Q: What does GGA-PBE give for LiMn3Fe2O8 in R3m (at 3 GPa)?
A: The density of states within about 0.4 eV of the Fermi level is 0.505 states/eV per atom, the spin polarisation near the Fermi level is -95.20 % and the largest spin moment on one atom is 3.513 μB.

Q: What does GGA-PBE give for cubic Cd2 O7 Ru2 in Fd3̄m, cubic?
A: The density of states within about 0.4 eV of the Fermi level is 0.653 states/eV per atom.

Q: What does LDA give for trigonal S1 Sn4 Te7 in P3m1, trigonal?
A: The density of states within about 0.4 eV of the Fermi level is 0.584 states/eV per atom.

Task: estimate the r2SCAN+rVV10 result for monoclinic Ag1 Al1 O8 Te2 in P2/c, monoclinic.
Answer: density of states within about 0.4 eV of the Fermi level 0.164 states/eV per atom